Computed values

[DD-r2SCANH with spin-orbit coupling] corundum-type Mg4Ta2O9 [P-3c1]: calculated VBM–CBM gap = 7.29 eV
[r2SCAN meta-GGA] tetragonal Hf₂Sn [#139]: magnetic moment per atom = 0.00 μB/atom
[r2SCAN meta-GGA] orthorhombic Gd₃ZrO₅N [#36], (100) slab: surface energy σ = 1.06 J/m^2
[r2SCAN+rVV10] monoclinic Zn₅In₂Sn₅N₁₂ [#8]: ΔE_f = -0.12 eV/atom
[r2SCAN meta-GGA] tetragonal Li₂MgSiTe₄ [#82]: magnetic moment per atom = 0.00 μB/atom
[r2SCAN meta-GGA] trigonal CeZr₆Sn₁₆TcO₄₈ [#143], (011̄1) slab (remark: may be polar): surface energy σ = 1.19 J/m^2
[r2SCAN+rVV10] orthorhombic Co₂Th₃N₅ [#71]: magnetic moment per atom = 0.00 μB/atom
[r2SCAN meta-GGA] monoclinic Sr₂BiScO₆ [#14]: shear modulus = 77 GPa, E-modulus = 196 GPa
[r2SCAN meta-GGA] Y23CuAl8O48 [P1]: magnetic moment per atom = 0.00 μB/atom
[r2SCAN+rVV10] triclinic Ag(BF₄)F₂ [#2]: volume per atom = 12.2 Å^3/atom
[r2SCAN meta-GGA] Li5CoN3 [Imm2]: ρ = 2.81 g/cc, ΔE vs. competing phases = 5 meV/atom, cohesion energy = 3.40 eV/atom
[r2SCAN meta-GGA] triclinic Gd₁₂V₁₁O₃₆ [#2]: ΔE_f = -3.26 eV/atom
[HSE06 hybrid DFT] triclinic metaarsenic acid [#1]: calculated VBM–CBM gap = 4.79 eV
[the study of doping limits (r2SCAN, against HSE06's band edges)] Li6Mg6In6Te17Se [P1]: E_F − E_V at the p-type doping limit = 0.96 eV, n-type doping limit (E_CBM − E_F) = 0.93 eV, min(n-type doping limit below CBM, p-type doping limit above VBM) = 0.93 eV
[r2SCAN meta-GGA] tetragonal Ta₆Ni₁₆Ga₄Ge₃ [#139]: shear modulus = 103 GPa, E-modulus = 268 GPa
[r2SCAN+rVV10] MnIn4ON4 [Cmc21]: highest magnetic moment on any atom = 3.93 μB, net magnetization = 0.00 T, energy gain of the FM state over the most stable alternative spin configuration = -67 meV per magnetic atom
[the study of adsorption in the RPA (on RPBE's orbitals and structures)] tetragonal ZrCo₂Si₂ [#139], (001) slab, sites: 2: ΔE_RPA(top − best non-top site) for CO = 0.61 eV
[HSE06 hybrid DFT] orthorhombic RbCuThSeS₂ [#63]: calculated direct band gap = 2.85 eV, calculated band gap with SOC = 2.82 eV, ρ = 5.14 g/cc, ΔE vs. competing phases = 2 meV/atom
[HSE06 hybrid DFT] Sr4Mg2WTeO12 [P-1]: calculated VBM–CBM gap = 4.67 eV
[r2SCAN meta-GGA] hexagonal lanthana [#186]: shear modulus = 28 GPa, E-modulus = 77 GPa
[r2SCAN meta-GGA] orthorhombic RbTi₃TaSi₆As₂ [#38]: incompressibility = 96 GPa
[r2SCAN meta-GGA] tetragonal barium chromate [#88], (101) slab, treated as non-magnetic (remark: perhaps lowered by a distortion): surface energy σ = 0.46 J/m^2
[r2SCAN meta-GGA] triclinic Ca₁₁MgGa₈Al₃Si₁₂AsN₃₆ [#1]: ρ = 3.91 g/cc, ΔE vs. competing phases = 42 meV/atom, cohesion energy = 5.23 eV/atom
[the study of a defect (r2SCAN, against HSE06's band edges)] trigonal PbMg₁₁Te₁₂ [#156], H interstitial (Hᵢ): E_form (mid-gap Fermi level, growth conditions favoring the defect) = 1.23 eV
[r2SCAN+U] monoclinic CuCo₂O₃(OH) [#11]: shear modulus = 71 GPa, E-modulus = 186 GPa
[r2SCAN+rVV10] orthorhombic zinc metaarsenite [#62]: magnetic moment per atom = 0.00 μB/atom
[r2SCAN+rVV10] wurtz-stannite Li₂CdSiS₄: volume per atom = 20.3 Å^3/atom
[derived from HSE06, and from the study of self-trapping (r2SCAN, with the carrier's self-interaction removed), with any spin-orbit correction] orthorhombic K₂BeH₄ [#62]: calculated band gap (including any spin-orbit correction) minus the self-trapped hole level depth = 2.39 eV
[r2SCAN meta-GGA] monoclinic MgBe₂S₃ [#9]: volume per atom = 16.9 Å^3/atom
[r2SCAN+rVV10] tetragonal La₃₂CTe₂₃ [#82], treated as non-magnetic: ρ = 7.03 g/cc, cohesion energy = 5.06 eV/atom, density of states at the Fermi level = 0.414 per eV per atom
[r2SCAN+rVV10] tetragonal KNaAl₂Te₂S₂ [#90]: volume per atom = 26.2 Å^3/atom
[r2SCAN meta-GGA] monoclinic La₂Sb₂O₇Cl₂ [#12]: calculated VBM–CBM gap = 2.52 eV